DFT results

Q: What does r2SCAN+rVV10 give for the reaction O-GaEt2* + H2O → O-GaEt(OH)* + C2H6 (co-reactant's ligand exchange; following O-H* + GaEt3 → O-GaEt2* + C2H6; the grafted Ga is bonded to one O and one OH of the surface) on hydroxylated monoclinic HfO2(-111), with 2.3 terminal OH and 2.3 bridging OH per nm² (1.31 nm² cell) (remark: the saddle covers only a later part of the step)?
A: The Bader charge on the reacting Ga atom in the transition state is 1.62 e and the Bader charge on the reacting C atom in the transition state is -0.39 e.

Task: estimate the r2SCAN+rVV10 result for the reaction OH* + H2O2 → OOH* + H2O (surface group's replacement) on hydroxylated β-Ga2O3(010) with 5.8 terminal and 5.8 bridging OH/nm² (surface cell area 1.37 nm²).
Answer: Bader charge on the reacting Ga atom in the transition state 2.02 e and Bader charge on the reacting H atom in the transition state 0.62 e

Q: What does r2SCAN+rVV10 give for the etch step (*As)2(*AsH)GaCl → the surface without it + GaCl(g) (GaCl leaving; once the site has reacted with 1 HCl) on clean (110) facet of GaAs (1.35 nm² supercell) (remark: a structure isn't fully relaxed; it's only for a move to another site; the saddle may be that of another motion; charges from the smooth valence density)?
A: The Bader charge on the reacting Ga in the TS is 0.77 e.

Q: What does r2SCAN+rVV10 give for the reaction PH3(g) → PH2* + H* (dissociative adsorption; PH2 goes to the Ga atom and H to the N atom) at two bonded surface atoms (bare Ga and bare N) on clean GaN(10-10) surface (surface cell area 1.32 nm²)?
A: The Bader charge on the reacting Ga atom in the transition state is 1.54 e, the Bader charge on the reacting N atom in the transition state is -1.58 e, the Bader charge on the reacting P atom in the transition state is 0.96 e and the Bader charge on the reacting H atom in the transition state is 0.11 e.